First-principles data

Crystal	Symmetry	Case	Method	Remark	Result
Rh2Pt4In7Sn	Pm	-	PET-OMat-S (machine-learned potential)	-	B0 98 GPa
monoclinic Ge3 Sn1(100) slab	C2	d_slab = 10.4 Å, hydrogen termination	HISS	doubtful: this k-mesh is coarse for a metal	ionization potential 4.9 eV
chalcopyrite copper indium diselenide	I4̄2d	-	SG4	-	calculated highest occupied to lowest unoccupied eigenvalue gap 0.016 eV
triclinic Hf2 N6 Y1 Zr3	P1̄	neutral zirconium on the hafnium site, supercell of 36 atoms	DFT-r2SCAN	-	average displacement of first-nearest-neighbor atoms away from the defect site 0.044 Å; maximum host-atom displacement 0.053 Å
monoclinic Ca1 I3 Tl1	P2₁/m	two-dimensional crystal, 1-layer slab	DFT-HSE06	-	calculated band gap Eg 4.1 eV
triclinic copper metavanadate (CuV₂O₆)	P1̄	(110) surface plane, 9.6 Å thick film	DFT-PBEsol	-	largest single-site spin moment (m_max) 0.593 μB
Cd3HgS3Se	Cm	Ga substituting for Hg, 1 in 4	DFT-r2SCAN	-	substitution energy E_sub -0.3 eV
hexagonal N4 Nb1 Ta2 Zr1	P6̄m2	-	DFT-PBEsol	without LO-TO splitting	ω_max(Γ) 667 1/cm
cubic La6 N1 O1 Sn2	Fm3̄m	aluminum dopant on a tin site, 1 out of 8	vdW-DF3-opt2	-	electronic DOS in a window of about ±0.4 eV centered on the Fermi energy 0.728 states/eV per atom
tetragonal Ba2 Ga4 Sn1 Zn3	P4̄m2	neutral missing gallium atom (site 2 of 3), supercell of 30 atoms	r2SCAN+SOC	-	electronic DOS in a window of about ±0.4 eV centered on the Fermi energy 0.335 states/eV per atom
O3 Sn1 Ti1	-	neutral missing titanium atom in a sheet, supercell of 30 atoms	DFT-r2SCAN	doubtful	CBM depth below vacuum 5.2 eV
triclinic Ga5 Ge1 In2 P2 Sb6	P1	close dopant pair	vdW-DF-C09	-	electronic DOS in a window of about ±0.4 eV centered on the Fermi energy 0.108 states/eV per atom